Cd2SnO4 (Pbam), Cu at the Cd position (Cu_Cd), 1 out of 8 by PBEsol (remark: doubtful) => cell spin magnetic moment 0.000 μB, maximum atom-resolved spin moment 0.000 μB
FeB-type HfSi(001) surface (Pnma), 5.2 Å thick film by PBE => average distance from each atom to its closest neighbor 2.559 Å, slab thickness d between the centres of the outermost atoms 4.249 Å, closest atom–atom distance 2.416 Å
MgSiO3 (C2/m) by HSE06@PBE => theoretical lowest direct bandgap 6.599 eV; vs measured: MgSiO3 (enstatite, Pbca): band gap 8.8 eV (300 K, normal-incidence specular reflectance)
YAuSn (P63mc), neutral Y-on-Au antisite defect (Y_Au), supercell of 36 atoms by WC => density of states within about 0.4 eV of the Fermi energy 0.311 states/eV per atom
β-Si3N4 (P63/m), Bi at the Si position (Bi_Si), 1 out of 12 by PBEsol => theoretical max. energy gap near EF 1.562 eV, theoretical HOMO-LUMO energy gap ΔEHL 0.000 eV; vs measured: undoped Si3N4 (amorphous): band gap 5.0 eV (298 K)
ordered In0.4Ga0.4Al0.2P(010) surface (Imm2), 6.0 Å thick film by TPSS => VBM depth below vacuum 5.2 eV
Cd4Zn2S3Se3 (P3m1), neutral Se vacancy (next to 1 Cd and 3 Zn), 36-atom cell, from the pure elements by PET-OMat-S (machine-learned potential) => formation energy E_f 3.0 eV
tetragonal YC2(100) surface, 3.6 Å thick film by PBEsol => WF 3.6 eV
LiCdPtSn (F-43m), neutral missing Pt atom (v_Pt), 32-atom supercell, elemental reference states by MACE-MPA-0 (machine-learned potential) => formation energy E_f 1.7 eV
hcp Cd, Au at a substitutional site (Au_Cd), 1 out of 36 by PET-MAD-S 1.6 (machine-learned potential) => substitution energy E_sub -0.4 eV
Co2FeSi (Fm-3m) by PET-OMat-S (machine-learned potential) => cell volume per atom 11 Å³/atom
clausthalite (PbSe), (001) surface, 18.3 Å thick film by PW91 (remark: doubtful: it includes the strain energy of another functional's geometry) => surface formation energy 0.2 J m⁻²
ordered Mg0.5Cd0.5Te(11-20) surface (P3m1), 4.6 Å thick film by r²SCAN => CBM depth below vacuum 3.0 eV
Ni3S4 (I41/amd), Ga at the Ni position (Ga_Ni) (6-fold site), 1 out of 12 by PBEsol => substitution energy E_sub 0.0 eV
In2Ga4PAs5 (Pm) by LDA => cell volume per atom 23 Å³/atom
chalcopyrite CdGeAs2(110) surface (I-42d), 8.4 Å thick film by PBEsol => average distance from each atom to its closest neighbor 2.463 Å, slab thickness d between the centres of the outermost atoms 7.289 Å, closest atom–atom distance 2.347 Å
HfTi3O8 (Immm), neutral Ti vacancy (site 1 of 2), 36-atom cell, from the pure elements by PBEsol => formation energy E_f 15.4 eV
CdMg5Te6 (C2), Sb at the Mg position (Sb_Mg) (site 3 of 3), 1 out of 15 by LDA => substitution energy E_sub 2.1 eV
ZrSnS4 (P2/m) by MACE-MPA-0+D3(BJ) (machine-learned potential) => cell volume per atom 22 Å³/atom
tetradymite-type Sb2SeTe2, two-dimensional structure, 3-layer slab by r²SCAN+rVV10 => CBM depth below vacuum 4.3 eV
ordered W0.5Mo0.5Te2 (Cm), two-dimensional structure, 1-layer slab by LDA (remark: doubtful: it includes the strain energy of another functional's geometry) => formation energy from the elements -0.2 eV/atom
NbMoN2 (Pmm2), Sb substituting for Mo, 12.5% Sb by PBEsol => a-axis lattice constant 2.872 Å, cell parameter along the b axis 2.912 Å, cell parameter along the c axis 5.033 Å, average bond length at the dopant site (6 nearest neighbors) 2.354 Å, volumetric strain based on volume per atom 2.558 %
Mo2S3Se (Cm), sheet, 1 layer by HSE06@PBE (remark: doubtful) => CBM depth below vacuum 3.9 eV
SnPtS2Se2 (P2/m), sheet, 3 layers by LDA => cleaving energy 0.3 J m⁻²
ScGeSbTe4 (R3m) by rev-vdW-DF2 => formation energy from the elements -0.3 eV/atom
GaAlNP(11-20) surface (P3m1), 3.5 Å thick film by HSE06 => theoretical lowest direct bandgap 3.421 eV
TiNbAlC (P63mc), (11-20) surface, 4.6 Å film by r²SCAN => density of states within about 0.2 eV of the Fermi energy 0.601 states/eV per atom
W (Im-3m), (110) surface, 4.5 Å film by SevenNet-l3i5 (machine-learned potential) => surface formation energy 3.4 J m⁻²; vs measured: W (Im-3m): mean surface energy 2.8 J/m² (solid-vapor surface)
Ti4MoN5(100) surface (C2/m), 4.3 Å thick film by PBEsol => WF 4.0 eV
MgSnAs2 (R3m), In at the Mg position (In_Mg), 1 out of 7 by PBEsol => substitution energy E_sub 0.3 eV
NaAg2SbS4(100) surface (I-42m), 9.1 Å thick film by PBE+D3(BJ) => CBM depth below vacuum 4.2 eV
NaYZnN2 (I4mm) by PBE => wavenumber of the lowest-lying optical phonon at the Brillouin zone centre (negative if imaginary) 116.3 cm-1